Computed values

According to r2SCAN + T-matrix and Boltzmann transport, a substitutional calcium impurity at the carbon site in 4H-carborundum (4H polytype, hexagonal (h) C site, charge +3, 1 unpaired electron, Ca relaxed off the site, no free-carrier scattering, averaged over directions) (remark: this method missed its lab check on dopants that give free carriers; the defect's scattering is probably a little low; leaves out scattering by the defect's spin or reorientation; may not be converged in the phonon mesh; rough, as it's largely extrapolated to long waves; rough, as its electronic state depends on the k-points) has a phonon heat conductivity for 1 × 10²¹ defects per cubic centimeter at 300 K of 47.4 W/(m K).